formula; system; method; remark; isotropic ¹¹⁵In hyperfine coupling [MHz]; principal ¹¹⁵In hyperfine value (smallest in size) [MHz]; principal ¹¹⁵In hyperfine value (middle in size) [MHz]; principal ¹¹⁵In hyperfine value (largest in size) [MHz]
amorphous mixed oxide of indium, gallium and zinc in the atomic proportions 3:1:1; "In atom (neighbours O at 2.05, 2.12, 2.18 and 2.19 Å; H at 1.72 Å; nearest metal In at 3.02 Å; 1.72 Å from the defect) at an O vacancy with one H 2.4 Å away (charge 0; as H on metal; the missing O was bonded to 3 In and 1 Ga; the metals nearest to the vacant site are Ga at 1.6 Å, In at 2.3 Å, In at 2.5 Å, In at 3.6 Å and Ga at 3.8 Å)"; r2SCAN; "not checked against measurements; a learned potential made the glass; it may ionize in a larger cell; this method's Ga and In couplings were 30 to 70% too small in two measured radicals; the isotropic part lacks core polarization; this form is never the stable one in HSE06"; -126; -112; -131; -136
low-density amorphous InGaZnO₄ (5.24 g/cm³); "In atom (neighbours O at 2.09, 2.10, 2.15, 2.18 and 2.22 Å; nearest metal Zn at 3.21 Å; 3.49 Å from the defect) at an O vacancy with one H 4.1 Å away (charge 0; as H on metal; the missing O was bonded to 2 In and 1 Zn; the metals nearest to the vacant site are In at 1.8 Å, In at 1.9 Å, Zn at 2.2 Å, Zn at 2.5 Å and In at 3.5 Å)"; r2SCAN; "not checked against measurements; a learned potential made the glass; this method's Ga and In couplings were 30 to 70% too small in two measured radicals; the isotropic part lacks core polarization; this form is never the stable one in HSE06"; 63.1; 62.1; 62.8; 64.4